Simulation summary

With RPBE on r2SCAN geometries, we obtain for Fe migration by the vacancy mechanism in Ni2Si in Pnma (on Ni's site, paired with a vacancy of Ni, axes b < a < c) a transition-state iron magnetic moment of 1.36 μ_B.

Calculations on vacancy-mediated iron diffusion in tantalum hemicarbide (Ta$_{2}$C) in #164 (substituting for Ta, as a complex with a vacant Ta site) with optB86b-vdW on r2SCAN geometries yield a magnetic moment of Fe in the lowest-energy state of 1.94 μ_B.